(110) bcc potassium surface, 18.7 Å film by r²SCAN -> work function 2.40 eV [lab value: work function = 2.39 eV (single crystal, (110) face)]
(11-20) CoAuIn<sub>2</sub>Al<sub>2</sub> surface (space group R-3m, no. 166), 6.3 Å film by GGA-PBEsol -> work function 4.40 eV